First-principles data

WC gives a (100) slab of NaCaClBr$_{2}$ in Cmcm (6.2 Å thick film) a computed smallest direct gap of 3.763 eV.